Computed values

1. reduced-density amorphous InGaZnO4 (ρ = 5.24 g cm⁻³), Ga atom (neighbours O at 1.81, 1.82, 1.88 and 1.90 Å; nearest metal Zn at 3.01 Å; 2.41 Å from the defect) at interstitial H (charge +1; as a hydroxyl; nearest metals Ga at 2.4 Å, Zn at 2.7 Å, Zn at 2.9 Å, Zn at 2.9 Å and Ga at 3.1 Å): HSE06 on r²SCAN geometries (remark: such values missed their lab check; a learned potential made the glass) C_Q(⁷¹Ga) -11.4 MHz, EFG asymmetry parameter η 0.45
2. glassy Ga2O3, Ga atom (bonded to 4 O; 2.96 Å from the defect) at an O vacancy (charge 0; the missing O was bonded to 3 Ga; nearest metals Ga at 1.6 Å, Ga at 1.6 Å, Ga at 3.0 Å, Ga at 3.1 Å and Ga at 3.8 Å): HSE06 on r²SCAN geometries (remark: such values missed their lab check; a learned potential made the glass) C_Q(⁷¹Ga) 29.6 MHz